DFT results

O out-diffusion at Sc-terminated ScSi(010) (axes c < a < b, the most weakly bound atom of an adsorbed layer of 5.2 O atoms/nm² (3 per cell), with the others left on the surface, from its most stable site up to 2.15 Å deep to that on the surface) was studied in BEEF-vdW on rescaled rev-vdW-DF2 geometries (remark: not checked against measurements), where its overall barrier (without zero-point energy) equals 0.61 eV.
surfaceward diffusion of B at C49-TiSi2(021) (Si termination) (axes a < c < b, 1.2 B atoms/nm², from its most stable site 2.37 to 4.73 Å deep to that up to 2.37 Å deep) was studied in BEEF-vdW on rescaled rev-vdW-DF2 geometries (remark: not checked against measurements; the real surface would probably be partly covered by its own adatoms; a host atom moved far off its site; the saddle leads to a state with a displaced host atom), where its overall barrier (without zero-point energy) equals 1.20 eV.
Cl diffusion into the Al-terminated γ-TiAl(110) surface (indices of the four-atom cell, 1.5 Cl atoms/nm², from its most stable site on the surface to that up to 2.15 Å deep) was studied in BEEF-vdW on rescaled rev-vdW-DF2 geometries (remark: not checked against measurements; the saddle leads to a state with a displaced host atom), where its overall barrier (without zero-point energy) equals 4.35 eV.
Within HSE06-D3(BJ)//r2SCAN+rVV10, the ligand transfer F* + Al(C2H5)3 → C2H5* + AlF(C2H5)2, which hands C2H5 to a top Al atom (originally bonded to 2 O and 2 F) on fluorinated α-Al2O3(0001) with 10.2×10¹⁴ F/cm² (1.37 nm² cell) (remark: r2SCAN+rVV10 missed its lab check on barriers; a higher saddle may lie on the way; a more strongly bound state lies off this path; the starting site has a lower form) is found to have an overall barrier (largest rise from any state to a later one, desorption included) of 1.17 eV.
Within rev-vdW-DF2//r2SCAN+rVV10, the reaction O-H* + MgCp2 → O-Mg(C5H5)* + CpH (first ligand exchange) on hydroxylated monoclinic HfO2(001) surface with a bridging OH density of 7.6 nm⁻² (1.06 nm² cell) (remark: r2SCAN+rVV10 missed its lab check on barriers; a higher saddle may lie on the way; the path ends above the lowest product, and the step's own rise may be far lower) is found to have an overall barrier (largest rise from any state to a later one, desorption included) of 0.42 eV.
Within RPBE//r2SCAN+rVV10, the etch step (*O)3SiCl + HCl(g) + H2O(g) → (*O)2SiCl2 + *OH + H2O(g) (HCl breaking the Si-O back bond, with H2O as the proton's relay) on α-cristobalite SiO2(101) slab terminated with Cl at an areal density of 4.9 nm⁻² (1.63 nm² cell) (remark: r2SCAN+rVV10 missed its lab check on barriers; a better way to the gas may need less) is found to have an overall barrier (largest rise from any state to a later one, desorption included) of 2.12 eV.
Within RPBE on rescaled rev-vdW-DF2 geometries, N migration toward the surface in a ferromagnetic Ni(111) slab (2.1 N atoms/nm², from its most stable site 2.15 to 4.3 Å deep to that up to 2.15 Å deep) (remark: the same calculation in rev-vdW-DF2 missed its lab check) is found to have an overall barrier (without zero-point energy) of 1.49 eV.
outdiffusion of atomic carbon at the aluminum/ruthenium-terminated RuAl(110) surface (1.3 C atoms/nm², from its most stable site up to 2.15 Å deep to that on the surface) was studied in rev-vdW-DF2 (remark: not checked against measurements), where its overall barrier (without zero-point energy) equals 0.56 eV, its zero-point correction to the barrier equals -0.03 eV and its rate prefactor (300 °C) equals 8.1e+12 s⁻¹.
outdiffusion of atomic nitrogen at the cobalt/silicon-terminated CoSi(100) surface (1.3 N atoms/nm², from its most stable site up to 2.15 Å deep to that on the surface) was studied in RPBE on rescaled rev-vdW-DF2 geometries (remark: not checked against measurements), where its overall barrier (without zero-point energy) equals 0.51 eV.
inward diffusion of N at the ferromagnetic Co(0001) surface (the most weakly bound atom of an adsorbed layer of 10.5 N atoms/nm² (5 per cell), with the others left on the surface, from its most stable site on the surface to that up to 2.15 Å deep) was studied in BEEF-vdW on rescaled rev-vdW-DF2 geometries (remark: not checked against measurements; a lower route may have been missed), where its overall barrier (without zero-point energy) equals 0.84 eV.
outward boron transport at the (110)-oriented tungsten surface (1.8 B atoms/nm², from its most stable site up to 2.15 Å deep to that on the surface) was studied in r2SCAN+rVV10 on rescaled rev-vdW-DF2 geometries (remark: not checked against measurements; a lower route may have been missed), where its overall barrier (without zero-point energy) equals 1.44 eV.
inward diffusion of H at the Al-terminated Al3Ti(110) surface (the most weakly bound atom of an adsorbed layer of 10.0 H atoms/nm² (7 per cell), with the others left on the surface, from its most stable site on the surface to that up to 2.15 Å deep) was studied in RPBE on rescaled rev-vdW-DF2 geometries (remark: not checked against measurements), where its overall barrier (without zero-point energy) equals 0.46 eV.
indiffusion of atomic fluorine at the silicon/titanium-terminated Ti5Si3(0001) surface (the most weakly bound atom of an adsorbed layer of 4.2 F atoms/nm² (2 per cell), with the others left on the surface, from its most stable site up to 2.15 Å deep to that 2.15 to 4.3 Å deep) was studied in BEEF-vdW on rescaled rev-vdW-DF2 geometries (remark: not checked against measurements; run without spin, though it may be magnetic), where its overall barrier (without zero-point energy) equals 1.58 eV.
Within ωB97M-V//r2SCAN+rVV10, the ligand transfer F* + SiHCl(CH3)2 → H* + SiFCl(CH3)2, which hands H to a top Li atom (originally bonded to 5 F) on LiF (100) surface (1.18 nm² cell) (remark: r2SCAN+rVV10 missed its lab check on barriers; a lower path may exist; a surface atom is also pulled from its site; the product has a lower form; the saddle may be that of another motion) is found to have an overall barrier (largest rise from any state to a later one, desorption included) of 3.45 eV.
Within rev-vdW-DF2, outdiffusion of atomic hydrogen at the silicon/titanium-terminated TiSi(210) surface (axes b < c < a, 1.0 H atoms/nm², from its most stable site up to 2.15 Å deep to that on the surface) (remark: not checked against measurements) is found to have an overall barrier (without zero-point energy) of 0.41 eV, a zero-point correction to the barrier of 0 eV and a rate prefactor (300 °C) of 9.9e+12 s⁻¹.
Within BEEF-vdW on rescaled rev-vdW-DF2 geometries, outward oxygen transport at the (10-11)-oriented ruthenium surface (the most weakly bound atom of an adsorbed layer of 10.6 O atoms/nm² (7 per cell), with the others left on the surface, from its most stable site up to 2.15 Å deep to that on the surface) (remark: not checked against measurements; a host atom moved far off its site) is found to have an overall barrier (without zero-point energy) of 0.30 eV.